rhombohedral InRh3Ca2 in R-3m, #166 was studied in r2SCAN, where its magnetic moment equals 0.0 μB/atom. the cubic In5Se8 (110) surface in F-43m, #216 was studied in r2SCAN, where its surface formation energy equals 0.2 J/m2. Within Boltzmann equation in PET-OMat, on a structure that the potential relaxed and DFT didn't, cubic Ga2ZnO4 in Fd-3m, #227 (temperature: 300) is found to have a wave-like tunneling fraction of κL at 300 K from the Boltzmann transport equation with a machine learning potential of 3.88 %, a four-phonon scattering rate normalized to the total rate for heat-carrying phonons at 300 K (BTE with MLP force constants) of 4.1 %, a phonon MFP at 50% of cumulative κL at 300 K from the Boltzmann transport equation with an MLIP of 109.6 nm, a κ_lat (a axis, 300 K, MLIP-BTE) of 18.47 W/mK, a lattice thermal conductivity κb at 300 K from BTE calculations with an ML potential of 18.47 W/mK and a lattice thermal conductivity κL in the c direction at 300 K from the phonon BTE with a machine learning interatomic potential of 18.47 W/mK. In experiments on Ga2ZnO4 (Fd-3m), the thermal conductivity is 22.13 W/(m K) (spinel, single crystal, 298 K) and the thermal conductivity is 22.1 W/(m K) (spinel, single crystal, 298 K). tetragonal CdAg2SiTe4 in I-4, #82 (temperature: 300) was studied in r2SCAN, where its lattice thermal conductivity κL in the c direction at 300 K from the phonon BTE with the r2SCAN functional equals 1.01 W/mK. Within r2SCAN, the D022 Ni3Nb (001) surface (NM calculation) is found to have a surface formation energy of 2.6 J/m2. Within r2SCAN, Sr3WN3 in P63/m is found to have a crystal density of 5.56 g cm⁻³, a decomposition energy ΔEd (compound minus competing phases) of 39 meV per atom, a cohesive energy of the solid of 4.94 eV per atom and a density of states at the Fermi level of 0.12 per eV per atom. Within r2SCAN, the orthorhombic Zn2BaO3 (100) surface in Pna21, #33 (remark: perhaps lowered by a distortion) is found to have a surface formation energy of 0.7 J/m2. Within r2SCAN, monoclinic Al4Gd3SmO12 in Pm, #6 is found to have a bulk elastic modulus of 202 GPa. triclinic Ir2Co13 in P-1, #2 was studied in r2SCAN, where its E_f equals 0.0 eV per atom. Within r2SCAN, monoclinic Nb12Li3O31 in Pm, #6 is found to have a volume of 13 Å^3/atom. hexagonal InPa in P-6m2, #187 was studied in r2SCAN, where its E_f equals -0.1 eV per atom. Within r2SCAN+rVV10, orthorhombic MgLi2SiS4 in Pmn21, #31 is found to have a r2SCAN-BTE phonon thermal conductivity at 300 K, maximised over all directions of 11.74 W/mK. Within r2SCAN, the double perovskite RhZnLa2O6 (100) surface is found to have a vacuum work function of 4.0 eV. alpha-ZrSi in Pnma was studied in r2SCAN, where its phonon-limited resistivity at 300 K along the most conductive direction (r2SCAN, with any spin-orbit correction) equals 19.03 uOhm cm. tetragonal Al2PbTe4 in P4/nbm, #125 was studied in HSE06, where its calculated Eg equals 1.4 eV. monoclinic Be2ZnSe3 in Cc, #9 was studied in HSE06, where its calculated Eg equals 3.5 eV. Within r2SCAN, the cubic perovskite TiBaO3 (110) surface is found to have a surface formation energy of 1.2 J/m2. Within HSE06, β-white P is found to have a calculated Eg of 3.8 eV. In experiments on it, the band gap is 1.9 eV (fibrous red phosphorus). defect chalcopyrite Al2HgS4 was studied in r2SCAN, where its E_f equals -1.0 eV per atom. YZrPt6 in P4/mmm was studied in r2SCAN, where its crystal density equals 16.78 g cm⁻³, its decomposition energy ΔEd (compound minus competing phases) equals -5 meV per atom, its cohesive energy of the solid equals 6.58 eV per atom and its density of states at the Fermi level equals 0.40 per eV per atom. Within r2SCAN, cubic Sc3Te4 in I-43d, #220 is found to have an E_f of -1.2 eV per atom. Within PBE0, monoclinic SnHfO4 in P2/c, #13 is found to have a magnetic moment of 0.0 μB/atom. Within r2SCAN, bct Fe3B is found to have a largest site-resolved magnetic moment of 2.65 μ_B, a μ_0M_s of 2.15 T, an unsigned degree of spin polarisation at EF of 33 % and an energy gain of the FM state over the most stable alternative spin configuration of 127 meV per magnetic atom. Experiment gives it a saturation magnetisation of 1.61 T (tetragonal, 298 K). Within r2SCAN, tetragonal ZnMg3Te4 in I-42m, #121 is found to have a bulk elastic modulus of 40 GPa.